HSE06 hybrid DFT run on Rb2K2BeAsP (space group R3m), -1% uniaxial strain along [11-20] finished: calculated minimum direct band gap = 1.584 eV
DFT-LDA run on NbV2Zn3 (space group C2/m) finished: average volume per atom = 13 Å³/atom
DFT (PBEsol) run on FeCu2Ga4 (space group I4/mmm, no. 139), biaxially strained by -3% in the (100) plane finished: lowest q = 0 optical phonon frequency ν_opt (minus sign if imaginary) = 51.15 cm⁻¹
DFT (PBEsol) run on BaCaAu2Bi2 (space group P-3m1, no. 164) finished: formation energy = -0.7 eV/atom